bare wurtzite ZnO(10-10), etch step *Zn + *OH + HBr(g) → *Zn-Br + H2O(g) (HBr turning OH into H2O; once the site has reacted with 1 HBr), 1.34 nm² cell; r2SCAN+rVV10; final-state length of the newly formed Zn–Br bond 2.46 Å